| Crystal | Space group | System | Theory | Remark | Result |
|---|---|---|---|---|---|
| ordered TiNb0.5Ta1.5N3 | No. 146 | - | DFT (PBEsol) | - | lowest Γ-point phonon frequency excluding acoustic modes (imaginary reported as negative) 150.0 1/cm; phonon resistivity ρph perpendicular to c at T = 300 K 17.13 μΩ·cm; phonon-limited electrical resistivity ρc at 300 K 34.67 μΩ·cm; dimensionless electron–phonon coupling λel-ph 0.348; conduction-electron mean free path at 300 K 6.481 nm |
| RuNiCu2Al4 | Pmmm | - | SevenNet-l3i5 (machine-learned potential) | - | lowest Γ-point phonon frequency excluding acoustic modes (imaginary reported as negative) 73.57 1/cm |
| MnPt8 | I4/mmm | +6.75% shear strain between [100] and [001] | DFT (PBEsol) | - | lowest Γ-point phonon frequency excluding acoustic modes (imaginary reported as negative) 92.31 1/cm |
| C1 F2 Y2 | No. 164 | - | DFT (PBEsol) | - | lowest Γ-point phonon frequency excluding acoustic modes (imaginary reported as negative) 139.7 1/cm |
| Ge1 Mg1 O3 | No. 51 | - | PET-OMat-S+D3(BJ) (machine-learned potential) | - | lowest Γ-point phonon frequency excluding acoustic modes (imaginary reported as negative) -77.60 1/cm |
| Se2 Ta1 | No. 166 | - | rev-vdW-DF2 | - | lowest Γ-point phonon frequency excluding acoustic modes (imaginary reported as negative) 148.2 1/cm |
| Mo2In3Sb | Fmm2 | - | DFT (r2SCAN) | - | lowest Γ-point phonon frequency excluding acoustic modes (imaginary reported as negative) 86.06 1/cm |
| Sr3InO | Pm-3m | -1% biaxial strain in the (001) plane | hybrid DFT (HSE06) | - | lowest Γ-point phonon frequency excluding acoustic modes (imaginary reported as negative) 81.15 1/cm |
| Ca1 Ga1 Rh2 Si1 | No. 107 | - | PET-OMat-S (machine-learned potential) | - | lowest Γ-point phonon frequency excluding acoustic modes (imaginary reported as negative) 145.1 1/cm |
| Al3 As2 In4 Sb5 | No. 160 | +3% [0001] uniaxial strain | MACE-MPA-0 (machine-learned potential) | - | lowest Γ-point phonon frequency excluding acoustic modes (imaginary reported as negative) 21.45 1/cm |
| C1 Si1 Ti2 | No. 123 | +0.5% [100] uniaxial strain | DFT (r2SCAN) | doubtful | lowest Γ-point phonon frequency excluding acoustic modes (imaginary reported as negative) -83.68 1/cm |
| Al2 Ta1 | No. 191 | - | SevenNet-l3i5 (machine-learned potential) | - | lowest Γ-point phonon frequency excluding acoustic modes (imaginary reported as negative) 139.4 1/cm |
| RhPdZnAl | P4mm | at 3 GPa | DFT (PBEsol) | - | lowest Γ-point phonon frequency excluding acoustic modes (imaginary reported as negative) 130.8 1/cm |
| VWRuC | P-6m2 | - | DFT (PBEsol) | - | lowest Γ-point phonon frequency excluding acoustic modes (imaginary reported as negative) 56.26 1/cm; phonon resistivity ρph perpendicular to c at T = 300 K 29.44 μΩ·cm; phonon-limited electrical resistivity ρc at 300 K 34.99 μΩ·cm; dimensionless electron–phonon coupling λel-ph 0.648; conduction-electron mean free path at 300 K 3.374 nm |
| Sc4HfTiCo6 | I4/mmm | - | DFT (r2SCAN) | doubtful | lowest Γ-point phonon frequency excluding acoustic modes (imaginary reported as negative) 94.05 1/cm |
| Ag1 Ca1 Se3 Y1 | No. 63 | - | DFT (r2SCAN) | - | lowest Γ-point phonon frequency excluding acoustic modes (imaginary reported as negative) 41.26 1/cm |
| spinel MgIn2Se4 | - | - | DFT (r2SCAN) | - | lowest Γ-point phonon frequency excluding acoustic modes (imaginary reported as negative) 43.01 1/cm |
| La4 N2 Te3 | No. 15 | - | hybrid DFT (HSE06) | - | lowest Γ-point phonon frequency excluding acoustic modes (imaginary reported as negative) 54.64 1/cm |
| Au1 Cl1 Cs3 I2 Rb1 | No. 6 | - | r²SCAN+D4 | - | lowest Γ-point phonon frequency excluding acoustic modes (imaginary reported as negative) 20.52 1/cm; average high-frequency dielectric constant 2.818; mean long-wavelength refractive index 1.679 |
| S3 Si2 | No. 166 | using the Ge2S3 cell parameters | r²SCAN+rVV10 | - | lowest Γ-point phonon frequency excluding acoustic modes (imaginary reported as negative) 108.3 1/cm |
| Ti3STe5 | P3m1 | - | rVV10 | - | lowest Γ-point phonon frequency excluding acoustic modes (imaginary reported as negative) 20.56 1/cm |
| Br5 Cs1 Mg1 Rb2 | No. 71 | - | r²SCAN+D3(BJ) | - | lowest Γ-point phonon frequency excluding acoustic modes (imaginary reported as negative) 40.60 1/cm; average high-frequency dielectric constant 2.693; mean long-wavelength refractive index 1.641 |
| ordered Sn0.5Si2.5As4 | No. 6 | - | PET-MAD-S 1.6 (machine-learned potential) | - | lowest Γ-point phonon frequency excluding acoustic modes (imaginary reported as negative) -79.97 1/cm |
| Sn3Si2Ge | Imm2 | -1.5% biaxial strain in the (001) plane | hybrid DFT (HSE06) | - | lowest Γ-point phonon frequency excluding acoustic modes (imaginary reported as negative) 64.06 1/cm |
| Cd2Sn2As2BiSb | C2 | at 1 GPa | SevenNet-l3i5+D3(BJ) (machine-learned potential) | doubtful: it relaxed to a cell whose proportions differ from the given one's by over 8% | lowest Γ-point phonon frequency excluding acoustic modes (imaginary reported as negative) 27.88 1/cm |
| Cu1 Ge3 La3 | No. 44 | -2% biaxial strain parallel to (001) | MACE-MPA-0 (machine-learned potential) | - | lowest Γ-point phonon frequency excluding acoustic modes (imaginary reported as negative) 45.30 1/cm |
| B1 Br1 Mg2 N2 | No. 15 | - | DFT (r2SCAN) | - | lowest Γ-point phonon frequency excluding acoustic modes (imaginary reported as negative) 66.59 1/cm |
| Ca2 N3 V1 | No. 15 | - | hybrid DFT (HSE06) | - | lowest Γ-point phonon frequency excluding acoustic modes (imaginary reported as negative) -289.3 1/cm |
| Heusler FeCo2Ge | - | - | DFT-LDA | - | lowest Γ-point phonon frequency excluding acoustic modes (imaginary reported as negative) 186.1 1/cm |
| NaMg4PAs2 | P4/mmm | - | optPBE-vdW | - | lowest Γ-point phonon frequency excluding acoustic modes (imaginary reported as negative) -37.41 1/cm |
| ordered In0.25Ga0.75P0.5As0.5 | No. 160 | sheared by +1.12% between the [0001] and [1-100] axes | MACE-MPA-0 (machine-learned potential) | - | lowest Γ-point phonon frequency excluding acoustic modes (imaginary reported as negative) 43.89 1/cm |
| ordered Ga0.8Al0.2As0.6Sb0.4 | No. 160 | - | DFT (r2SCAN) | - | lowest Γ-point phonon frequency excluding acoustic modes (imaginary reported as negative) 39.30 1/cm |